DFT results

TiWMn₄ (P3̄m1) / DFT-PBEsol / mass per unit volume: 10.34 g/cm^3 / mean nearest-neighbour (NN) spacing: 2.432 Å / a: 4.669 Å / cell length c: 7.680 Å / ⟨dNN⟩ (W site, 16-fold coordination): 2.769 Å
Mo₅CuAl₄ (P4/mmm) / DFT (r2SCAN) / mass per unit volume: 7.273 g/cm^3 / mean nearest-neighbour (NN) spacing: 2.699 Å / a: 2.699 Å / cell length c: 20.41 Å / ⟨dNN⟩ (Mo site, 12-fold coordination): 2.763 Å
TiNi₄Al₃ (I4/mmm) / DFT (r2SCAN) / mass per unit volume: 6.222 g/cm^3 / mean nearest-neighbour (NN) spacing: 2.494 Å / a: 4.110 Å / cell length c: 11.49 Å / average first-shell bond length around the Al site: 2.635 Å
Ag₅Zn₃ (Cmmm) / DFT-PBEsol / mass per unit volume: 9.783 g/cm^3 / mean nearest-neighbour (NN) spacing: 2.717 Å / a: 7.432 Å / cell parameter along the b axis: 8.271 Å / cell length c: 4.061 Å / ⟨dNN⟩ (Ag site, 12-fold coordination): 2.815 Å
In₄Al₃P₆Sb (R3m) / DFT (r2SCAN) / mass per unit volume: 4.075 g/cm^3 / mean nearest-neighbour (NN) spacing: 2.475 Å / a: 4.114 Å / cell length c: 70.71 Å / ⟨dNN⟩ (Al site, 4-fold coordination): 2.497 Å
MgZr2Pt4Zn (R-3m) / DFT (r2SCAN) / mass per unit volume: 12.91 g/cm^3 / mean nearest-neighbour (NN) spacing: 2.787 Å / a: 4.577 Å / cell length c: 22.39 Å / ⟨dNN⟩ (Zr site, 8-fold coordination): 2.802 Å
Zr₂HfCu₃ (P4/mmm) / DFT (r2SCAN) / mass per unit volume: 8.949 g/cm^3 / mean nearest-neighbour (NN) spacing: 2.777 Å
La₂AsN (R3̄m) / DFT (r2SCAN) / mass per unit volume: 6.449 g/cm^3 / mean nearest-neighbour (NN) spacing: 2.807 Å
ZrNb₂Al₄ (I4/mmm) / DFT (r2SCAN) / mass per unit volume: 5.213 g/cm^3 / mean nearest-neighbour (NN) spacing: 2.689 Å / a: 6.732 Å / cell length c: 5.412 Å / ⟨dNN⟩ (Nb site, 10-fold coordination): 2.771 Å
PtAuSe₂ (P2/m) / DFT (r2SCAN) / mass per unit volume: 10.18 g/cm^3 / mean nearest-neighbour (NN) spacing: 2.448 Å / a: 7.000 Å / cell parameter along the b axis: 3.728 Å / cell length c: 7.660 Å / β (conventional cell): 116.2 degrees
GdPt₃Ge (P4mm) / DFT-PBEsol / mass per unit volume: 14.72 g/cm^3 / mean nearest-neighbour (NN) spacing: 2.507 Å / a: 4.020 Å / cell length c: 5.690 Å / ⟨dNN⟩ (Gd site, 8-fold coordination): 3.017 Å
SmSnO (P4/nmm) / DFT-PBEsol / mass per unit volume: 7.475 g/cm^3 / mean nearest-neighbour (NN) spacing: 2.535 Å / a: 3.980 Å / cell length c: 7.995 Å / ⟨dNN⟩ (Sm site, 4-fold coordination): 2.266 Å
Cr₂Ni₂C (R3̄m) / DFT (r2SCAN) / mass per unit volume: 7.642 g/cm^3 / mean nearest-neighbour (NN) spacing: 2.156 Å / a: 2.669 Å / cell length c: 24.67 Å / ⟨dNN⟩ (Ni site, 12-fold coordination): 2.582 Å
LaRhTl4Si2 (P4/mmm) / DFT (r2SCAN) / mass per unit volume: 9.644 g/cm^3 / mean nearest-neighbour (NN) spacing: 2.756 Å / a: 4.657 Å / cell length c: 8.855 Å / ⟨dNN⟩ (Tl site, 9-fold coordination): 3.086 Å
CoRu₂Al₂ (Imm2) / DFT (r2SCAN) / mass per unit volume: 8.018 g/cm^3 / mean nearest-neighbour (NN) spacing: 2.513 Å / a: 2.735 Å / cell parameter along the b axis: 3.699 Å / cell length c: 12.90 Å / average first-shell bond length around the Ru site: 2.732 Å
LiHfNO (Pmmn) / DFT-PBEsol / mass per unit volume: 8.529 g/cm^3 / mean nearest-neighbour (NN) spacing: 2.119 Å / a: 3.159 Å / cell parameter along the b axis: 4.269 Å / cell length c: 6.220 Å / ⟨dNN⟩ (Hf site, 6-fold coordination): 2.145 Å